First-principles data

Q: What does PBE0-D3(BJ) on r2SCAN+rVV10 geometries give for one CO2 molecule in SiO2 glass (at one cell's bottleneck, in a ring of 9 Si and 9 O atoms, centred 2.19 Å from the nearest atom of the undisturbed glass, closest contact C to O 2.53 Å) (remark: not checked against measurements; a learned potential made the glass)?
A: The barrier to permeation (highest point of the easiest path through the glass, relative to the free gas) is 0.79 eV and the barrier to diffusion (highest point of the easiest path through the glass, relative to the lowest site) is 1.31 eV.

Task: estimate the CCSD(T)//PBE0-D3(BJ) result for the gas-phase reaction WF6 + H2 → WHF5 + HF (remark: not checked against measurements).
Answer: reaction enthalpy at 298 K 159.5 kJ/mol

Task: estimate the r2SCAN result for a substitutional Ag impurity at the N site in tantalum nitride (Ta2N) (P-31m) (most stable of the symmetry-inequivalent sites, chemical-potential limits from the pure elements or the onset of spontaneous vacancies, other compounds neglected) (remark: not checked against measurements).
Answer: solution energy (Ta-rich, Ag from bulk Ag) 6.55 eV and solution energy (N-rich, Ag from bulk Ag) 9.63 eV

Task: estimate the optB88-vdW//rev-vdW-DF2 result for splitting of chemisorbed Ta(CH3)Cl2 into adsorbed Ta(CH3)Cl and a chlorine adatom on Si-terminated TaSi2(10-12) (remark: this method puts whole depositions too far uphill; the surface itself rearranges).
Answer: reaction energy (each species adsorbed separately) 0.06 eV

Q: What does r2SCAN-D4//PBE0-D3(BJ) give for the gas-phase reaction InMe3 + HF → InMe2F + CH4 (remark: not checked against measurements; the barrier from the reactants' complex may be much higher)?
A: The activation enthalpy at 298 K (one step, from separated reactants) is -19.7 kJ/mol.

Q: What does ωB97X-D3(BJ) give for gaseous IrHCl2 (name: dichlorohydridoiridium)?
A: The Ir-H distance is 1.537 Å, the Ir-Cl distance (center to ligand) is 2.183 Å, the Cl-Ir-Cl angle is 171 degrees, the smallest Cl-Ir-H angle is 94 degrees and the largest Cl-Ir-H angle is 95 degrees.

Q: What does scalar-relativistic r2SCAN give for an isolated pair of neutral Na and Mg atoms (lowest electronic state found, positive if the Mg end is positive)?
A: The dipole moment (0.35 Å apart) is -1.03 D, the dipole moment (0.4 Å apart) is -1.12 D, the dipole moment (0.45 Å apart) is -1.17 D, the dipole moment (0.5 Å apart) is -1.19 D, the dipole moment (0.6 Å apart) is 0.12 D and the dipole moment (0.7 Å apart) is 0.08 D.

Q: What does r2SCAN+rVV10 give for anatase TiO2:Sc,Mo (2 Sc and 1 Mo at Ti sites, 8-formula-unit cell) (lowest arrangement found, stress-free, space group Cm) (remark: not checked against measurements)?
A: The largest displacement of O from its ideal site is 0.16 Å.

Q: What does PBEsol give for Mg-W co-doped wurtzite GaN with 25% Mg and 8.33% W on the cation sites (stress-free, one quasi-random Ga32Mg12W4N48 cell) (remark: not checked against measurements)?
A: The electromechanical coupling kt² is 3.2 %.

Q: What does scalar-relativistic r2SCAN give for a pair of neutral Mg and Cr atoms in vacuum (lowest electronic state found)?
A: The highest occupied orbital energy (1 Å apart) is -3.15 eV, the highest occupied orbital energy (1.1 Å apart) is -3.00 eV, the highest occupied orbital energy (1.2 Å apart) is -2.81 eV, the highest occupied orbital energy (1.3 Å apart) is -3.08 eV, the highest occupied orbital energy (1.4 Å apart) is -3.03 eV and the highest occupied orbital energy (1.5 Å apart) is -2.95 eV.

Task: estimate the LC-ωPBE result for a Si dangling bond (backed by three C) near the interface of SiO2 on the polar faces of 4H-SiC (0.8 Å into the 4H-SiC from interface 1, the Si face, (0001), of 4H-SiC against SiO2, total charge 0, reaction: Si• + HCl → Si-Cl + H) (remark: one path at one site in one model; the released atom ends up bonded, not free; an end point may not be fully relaxed; the reactants have a lower arrangement; not checked against measurements).
Answer: energy of the initial state relative to the neutral dangling bond alone and HCl in the gas 0.78 eV

Q: What does RPBE//rev-vdW-DF2 give for H2O(ads) → OH(ads) + H(ads) on CoSi2(111) (Si termination, Si precoverage 16.1 nm⁻²) (1.12 nm² cell) (remark: not checked against measurements)?
A: The reaction energy (each species adsorbed separately) is -1.11 eV.

Q: What does optB88-vdW//rev-vdW-DF2 give for Mo(CO)(NO)* → Mo(CO)* + NO* on Mo(321) (remark: the same calculation in rev-vdW-DF2 missed its lab check)?
A: The activation barrier from the adsorbed reactant is 0.70 eV.

Q: What does r2SCAN+rVV10 give for Be-Sn co-doped wurtzite GaN with 25% Be and 25% Sn on the cation sites (stress-free, one quasi-random Ga24Be12Sn12N48 cell) (remark: not checked against measurements)?
A: The lattice constant a is 3.176 Å and the lattice constant c is 5.135 Å.

Q: What does HSE06 give for indium substituting for hafnium neighboring an oxygen vacancy defect (In_Hf–Vac_O) in monoclinic HfO2 (#14) (on the O site with 3 Hf neighbours at a mean 2.08 Å, net spin 0 μB at charge -1 and 1 μB at charge -2)?
A: The transition level above valence band (-1/-2) is 5.48 eV and the transition level below conduction band (-1/-2) is 0.24 eV.

Q: What does PBEsol give for rutile-type TiO2 with 2 substitutional Al on the Ti sublattice and 1 vacancy on the O sublattice per 16-formula-unit cell (lowest arrangement found, (110) film at +2% biaxial strain, space group Cm, the ideal rutile cell's axes a ≤ b) (remark: the same calculation in r2SCAN+rVV10 missed its lab check; the rutile cell can't hold a distortion that may lower it; for one orientation of the dopants; the cell is polar, so this may be a frozen ferroelectric's response; r2SCAN+rVV10 missed a lab check of how strain shifts anatase's soft mode; undoped rutile TiO2 comes out much too soft)?
A: The soft-mode frequency along a is 37 cm-1, the soft-mode frequency along b is 37 cm-1, the soft-mode frequency along c is 90 cm-1, the soft-mode share of the ionic permittivity along a is 0.79, the soft-mode share of the ionic permittivity along b is 0.79 and the soft-mode share of the ionic permittivity along c is 0.58.